First-principles data

HfTiO4 (I-4m2) (-2.4% biaxial strain in the (001) plane, other dimensions held) was studied in DFT-PBEsol, where its lowest optical-branch frequency at the BZ center (negative for an imaginary mode) equals 77.03 cm-1. Within DFT-r2SCAN, monoclinic AlNbO₄ (P2₁/c) is found to have a hole eff. mass (directional harmonic avg.) of 1.607 m_e. Within DFT-PBE, tetragonal BaSrRu₂O₆ (P4/mmm) (-4.5% biaxial strain parallel to (001), zero out-of-plane strain) is found to have a mean NN distance of 2.092 Å, a min. Sr–1NN distance of 2.708 Å and a longest Sr bond length in the first coordination shell of 2.717 Å. Mo was studied in DFT-r2SCAN, where its electronic density of states near the Fermi level (within about 0.2 eV) equals 0.562 states/eV per atom, its Fermi-surface average of vF equals 8.409 10⁵ m/s, its shear modulus (VRH average) equals 128.0 GPa, its polycrystalline Young's modulus (Hill) equals 332.2 GPa, its single-crystal elastic constant C11 equals 496.6 GPa and its single-crystal elastic constant C12 equals 162.4 GPa. In the lab, it shows a shear modulus of 123 GPa (treated as isotropic solid), a Young's modulus of 329 GPa (fibre), a C11 of 460 GPa (single crystal, 293 K, ultrasonic) and a C12 of 172.7 GPa (single crystal). orthorhombic Mg₃ZnO₄ (Cmmm) was studied in MACE-MPA-0 (machine-learned potential), where its bulk modulus B equals 154 GPa. cubic TiV₄Mo (F4̄3m) (ε_[001] = -1.6%, uniaxial) was studied in DFT-PBEsol, where its ρ equals 6.867 g/cm³, its mean NN distance equals 2.582 Å, its min. V–1NN distance equals 2.448 Å, its longest V bond length in the first coordination shell equals 2.488 Å and its mean ε_trans equals 0.681 %. MnFePt6 (P4/mmm) was studied in DFT-PBE, where its cell volume per atom equals 15.0 Å^3/atom. orthorhombic SnSi₃O₈ (Immm) (-2% (001) biaxial strain) was studied in HSE06@PBE, where its calculated minimum direct band gap equals 5.777 eV. tetragonal K₂TaNbO₆ (P4/mmm) was studied in HSE06@PBE, where its calculated minimum direct band gap equals 3.848 eV. TiCoIrAl (P4mm) (on the lattice of TiCoNiAl) was studied in DFT-PBE, where its electronic density of states near the Fermi level (within about 0.2 eV) equals 0.628 states/eV per atom, its Fermi-surface average of vF equals 2.581 10⁵ m/s, its intraband plasma frequency ωp (isotropic average) equals 3.057 eV, its ħω_p,ab equals 3.536 eV, its ħω_p,c equals 1.739 eV and its ρ0λ averaged over transport directions equals 16.61 10⁻¹⁶ Ω m². tetragonal BaFCl (P4/nmm) (-0.5% (100) biaxial strain) was studied in DFT-PBEsol, where its electron effective mass equals 0.54 m_e. Mg2ZnO3 (P63mc) was studied in DFT-r2SCAN, where its cell volume per atom equals 11.8 Å^3/atom. Within DFT-PBE, hexagonal Li₂Pt (P6/mmm) is found to have a calculated energy gap of 0.00 eV. monoclinic In₃Ag₅O₄ (Pm) was studied in DFT-PBEsol, where its cell volume per atom equals 17.3 Å^3/atom. Within DFT-PBE, rhombohedral In₂AlGaO₆ (R3) (-3% (0001) biaxial strain) is found to have a cell volume per atom of 10.6 Å^3/atom. rhombohedral Mg₂TiSnO₆ (R3) was studied in DFT-PBEsol (remark: without LO-TO splitting), where its ω_max(Γ) equals 670 cm-1.